Calculations on the (001) surface of Pd5B [P21/c] with r2SCAN yield an E<sub>vac</sub> − E<sub>F</sub> of 4.67 eV.